First-principles data

Crystal, Symmetry, Theory, Result
Li2Al2CrSbO8, "Cm, No. 8", r²SCAN+U, minimum Li–O interatomic distance 1.75 angstrom; minimum Al–O interatomic distance 1.81 angstrom; minimum Cr–O interatomic distance 1.94 angstrom; minimum Sb–O interatomic distance 1.98 angstrom
ordered Hf0.5Ti1.5InC, "P3m1, No. 156", DFT (r2SCAN), "ε″ (interband, 0.5 eV) 23; ε″ (interband, 0.75 eV) 30; ε″ (interband, 1 eV) 27; ε″ (interband, 1.25 eV) 18; ε″ (interband, 1.5 eV) 22; ε″ (interband, 2 eV) 21"
ScTi4Te8, "R-3m, No. 166", r²SCAN+rVV10, n(Te 5p) per atom summed over filled states 4.5; barycentre of the filled part of the Te 5p band referenced to the Fermi energy -3.12 eV
Cu8ZnAl2, "P-1, No. 2", DFT (r2SCAN), "resistivity × MFP, worst axis 8.21 ×10⁻¹⁶ Ω m²"
Y2Ni2Au, "Cmmm, No. 65", DFT (r2SCAN), electric field gradient Vzz at Y 4.18 ×10²¹ V/m²; EFG asymmetry parameter η at the Y site 0.90; electric field gradient Vzz at Ni 4.69 ×10²¹ V/m²; EFG asymmetry parameter η at the Ni site 0.69; absolute value of the nuclear quadrupole coupling constant of nickel 18.4 MHz; highest NQR transition frequency for Ni 9.89 MHz
CrRuP, Pnma, DFT (r2SCAN), density of states effective mass for electrons 2.4 m0; conduction-band effective DOS at 300 K 9.4e+19 cm⁻³; spacing of the two lowest conduction bands in the spin channel of the CBM 0.29 eV; valence-band hole effective mass 0.91 m0; density-of-states mass md* for holes 1.0 m0; valence-band effective DOS at 300 K 2.7e+19 cm⁻³
La3Au4Si4, Immm, DFT (r2SCAN), n(Si 3p) per atom summed over filled states 3.0; barycentre of the filled part of the Si 3p band referenced to the Fermi energy -2.90 eV
BaGdSi4N7, "P6_3mc, No. 186", DFT (r2SCAN), valence-band effective DOS at 300 K 1.5e+20 cm⁻³; VB1–VB2 splitting in the spin channel of the VBM 0.32 eV; energy distance to the opposite-spin VBM 0.08 eV